According to MACE-MPA-0 (machine-learned potential), LiZrPdGa in P-43m has a lowest zone-center optical phonon frequency (negative if imaginary) of 25.82 cm-1.

At the MACE-MPA-0 (machine-learned potential) level, Li2RhGa in F-43m (+1.2% biaxial strain in the (001) plane) shows a lowest zone-center optical phonon frequency (negative if imaginary) of 162.0 cm-1.

According to r²SCAN, tetragonal CaAuGa3 in I4mm has a lowest zone-center optical phonon frequency (negative if imaginary) of 67.46 cm-1.

At the SevenNet-0 (machine-learned potential) level, cubic TiNiPtAl in F-43m (remark: doubtful: it relaxed to a cell whose proportions differ from the given one's by over 8%) shows a lowest zone-center optical phonon frequency (negative if imaginary) of -35.32 cm-1.

At the SevenNet-l3i5 (machine-learned potential) level, monoclinic LiLu2RuO6 in C2/m shows a lowest zone-center optical phonon frequency (negative if imaginary) of -63.82 cm-1.

At the GGA-PBEsol level, tetragonal Hf4MoN4 in I4/m shows a lowest zone-center optical phonon frequency (negative if imaginary) of 123.4 cm-1.

According to MACE-MPA-0 (machine-learned potential), orthorhombic CsInCuSe2 in Cmme (remark: doubtful: it relaxed to a cell whose proportions differ from the given one's by over 8%) has a lowest zone-center optical phonon frequency (negative if imaginary) of -40.90 cm-1.

At the rigid-ion Morse (force field) level, monoclinic SnGeSi2O8 in Pm shows a lowest zone-center optical phonon frequency (negative if imaginary) of -99.73 cm-1.

According to HSE06, monoclinic Y3Cu4Al2 in C2/m has a lowest zone-center optical phonon frequency (negative if imaginary) of 77.97 cm-1.

At the MACE-MPA-0 (machine-learned potential) level, tetragonal Nb3TaRu4 in P4/mmm shows a lowest zone-center optical phonon frequency (negative if imaginary) of 31.70 cm-1.

According to r²SCAN, hexagonal Ta6FeP2 in P-62m has a lowest zone-center optical phonon frequency (negative if imaginary) of 45.40 cm-1.

According to vdW-DF-C09, AuHSe in P-1 has a lowest zone-center optical phonon frequency (negative if imaginary) of 88.00 cm-1.